First-principles data

Q: What does vdW-DF3-opt1 give for Cd5ZnS4Te2 (space group P3m1, no. 156)?
A: The volume is 27 Å³ per atom.

Q: What does PBEsol give for InAlS3 (space group R3c, no. 161)?
A: The static permittivity is 18.

Q: What does r2SCAN give for BeAg2GeS4 (space group I-4, no. 82)?
A: The static permittivity is 9.

Q: What does PET-MAD-S 1.6 (machine-learned potential) give for Sn7Si3C4 (space group R3m, no. 160)?
A: The volume is 20 Å³ per atom.

Task: estimate the HSE06 result for Cd4ZnSe2Te3 (space group Imm2).
Answer: energy of formation -0.7 eV per atom

Task: estimate the MACE-MPA-0 (machine-learned potential) result for TaZnGaGe (space group I-4m2, no. 119).
Answer: bulk modulus 124 GPa

Task: estimate the PBEsol result for BeMg3Se4 (space group I-42m, no. 121) (remark: without LO-TO splitting).
Answer: top optical phonon 464 cm⁻¹

Q: What does TPSS give for Sr2Pd2Ag (space group Immm, no. 71) (under +2.25% shear between [010] and [100])?
A: The density of states within about 0.2 eV of the Fermi level is 0.337 states/eV per atom.